Simulation summary

When the trigonal BaMg2P2(10-11)/orthorhombic SiSe2(010) interface is calculated with r²SCAN+rVV10, the ideal work of separation (W_sep) is 0.291 J/m2, the shortest film–substrate distance is 2.88 angstrom and the potential step due to the interface dipole is -0.278 eV.
When the δ-NbN(100)/cubic Rb2Te(111) interface, lattice match 2 is calculated with r²SCAN+rVV10 (remark: this method failed a lab check: work of separation), the ideal work of separation (W_sep) is 0.340 J/m2.
When the trigonal BaMg2As2(0001)/cubic GaSb(111)A interface is calculated with r²SCAN+rVV10, the ideal work of separation (W_sep) is 1.03 J/m2, the shortest film–substrate distance is 2.57 angstrom and the potential step due to the interface dipole is -1.03 eV.
We ran r²SCAN+rVV10 with HSE06 band edges on a Ni(111) coating on Mg2SiO4(100) and found that its ΦBn is 3.76 eV.